DFT results

Within r²SCAN+rVV10//rev-vdW-DF2, the reaction Al(C2H5)2(Cp)* → Al(C2H5)2* + (Cp)* on Al-terminated Al3Ta(110) (remark: the same calculation in rev-vdW-DF2 missed its lab check) is found to have a transition-state energy relative to the adsorbed reactant of 0.20 eV and an apparent activation energy relative to the gas-phase reactant of -0.67 eV.
Within r2SCAN, a Zn atom (bonded to 4 O; 3.54 Å from the defect) at interstitial H (charge -1; as H on metal; nearest metals Ga at 1.5 Å, Zn at 2.2 Å, Zn at 2.3 Å, Zn at 2.9 Å and Zn at 3.4 Å) in amorphous Ga-Zn oxide (Ga:Zn = 1:2) (remark: such values missed their lab check; a learned potential made the glass; usually not the lowest form at this charge) is found to have a ⁶⁷Zn NMR quadrupolar coupling parameter C_Q of 22.3 MHz and an electric field gradient asymmetry parameter of 0.63.
Pd2MgCa2 (No. 71) (grain-boundary-free, perfectly rough surfaces (p = 0), orientationally averaged) was studied in r²SCAN+SOC + a Boltzmann size-effect model (remark: not checked against measurements; its bulk resistivity comes from a calculation that missed its lab check), where its electrical resistivity as a 5 nm thin film at 295 K equals 21.0 μΩ-cm, its electrical resistivity as a 10 nm thin film at 295 K equals 14.7 μΩ-cm, its electrical resistivity as a 20 nm thin film at 295 K equals 11.1 μΩ-cm and its electrical resistivity as a 50 nm thin film at 295 K equals 8.79 μΩ-cm.
The reaction H* + H* → H2(g) (recombinative desorption) at the two atoms of one dimer (Si-H and C-H) on Si(001)-(2×1), bare except at the reaction site (slab model with a 2.36 nm² lateral cell) was studied in rev-vdW-DF2//r²SCAN+rVV10 (remark: r2SCAN+rVV10 missed its lab check on barriers), where its E_act equals 2.66 eV and its E_b,rev referenced to the adsorbed products equals 0.74 eV.
cyclo[CCHCH(O)CHCHCH]* + O* → cyclo[CCCH(O)CHCHCH]* + OH* on Mo(110) was studied in harmonic transition-state theory on RPBE//rev-vdW-DF2, where its log10 of the forward rate coefficient in s⁻¹ per surface site at 200 °C, for unit coverages of the reactants equals -6.6, its log10 of the forward rate coefficient in s⁻¹ per surface site at 300 °C, for unit coverages of the reactants equals -3.2, its log10 of the forward rate coefficient in s⁻¹ per surface site at 400 °C, for unit coverages of the reactants equals -0.8 and its log10 of the reverse rate constant in s⁻¹ at 300 °C, per site at unit coverages equals 6.0.
Within HSE06 on r²SCAN geometries, an O atom (bonded to 1 In, 1 Ga and 2 Zn; to 1 In, 1 Ga and 1 Zn without the defect; 3.56 Å from the defect) at interstitial H (charge +1; as a hydroxyl; nearest metals Ga at 2.3 Å, Zn at 2.5 Å, Zn at 2.6 Å, Ga at 2.6 Å and Zn at 2.8 Å) in melt-quenched amorphous InGaZnO4 (quench rate 270 K/ps) (remark: such values missed their lab check; a learned potential made the glass; includes a lasting rearrangement of the glass) is found to have a ¹⁷O quadrupolar coupling constant C_Q of 1.36 MHz.
The 12 O atoms (those within 4 Å of the defect) at an O vacancy (charge 0; the missing O was bonded to 3 In and 1 Zn; nearest metals Zn at 1.7 Å, In at 2.1 Å, In at 2.1 Å, In at 2.6 Å and In at 3.5 Å) in amorphous In-Ga-Zn-O (In:Ga:Zn = 2:1:1) was studied in r2SCAN (remark: not checked against measurements; a learned potential made the glass), where its initial-state contribution to the mean oxygen 1s binding-energy shift from the same atoms in the absence of the defect equals -0.07 eV.
Al(iPr-amd)(CH3)2* → Al(CH3)2* + iPr-amd* on Al/Ni-terminated NiAl(110) (iPr-amd: N,N'-diisopropylacetamidinate) was studied in harmonic transition-state theory on RPBE//rev-vdW-DF2, where its log10 of the reverse rate constant in s⁻¹ at 300 °C, per site at unit coverages equals 5.5 and its log10 of the reaction probability per gas-surface collision at 300 °C equals -21.4.
Within r²SCAN-D4//ωB97X-D3(BJ), the gas-phase dissociative ionization e⁻ + GaCl2(OMe) → GaCl2 + OCH3⁺ (rearranged) + 2 e⁻ (remark: not checked against measurements) is found to have a thermochemical reaction threshold ΔE(0 K) of 10.84 eV.
Within r²SCAN on HSE06 geometries, the B-vacancy pair (B_Ge–V_Si) in zinc-blende SiGe (an ordered alloy, charge -1, spin 1, about C3v symmetry, nucleus: Ge with 3 Si at 2.42 Å, with the most spin, mean of 3 alike) (remark: the ground state is unsure; the isotropic part lacks core polarization) is found to have an isotropic component of the germanium-73 hyperfine tensor of -105 MHz and an anisotropic ⁷³Ge hyperfine coupling constant b (A∥ = a + 2b) of -6.69 MHz.
the (010) surface of brookite (Pbca) TiO2 (long axis a, with water at a chemical potential of -1.0 eV from a free molecule's energy at 0 K, lowest termination found) was studied in r²SCAN+rVV10 (remark: not checked against measurements), where its surface energy equals 1.28 J/m² and its water coverage equals 0 H2O per nm².
The reaction Al* + 3 F* + 3 CH3OH(g) → Al vacancy + Al(OCH3)3(g) + 3 HF(g) at a top Al atom (originally bonded to 4 F and 2 O) on amorphous-phase AlOF (restructured surface, 1.39 nm² supercell) was studied in r²SCAN+rVV10 (remark: this method missed its lab check on which materials etch; one site of one small amorphous model), where its overall ΔE per removed atom equals 7.14 eV.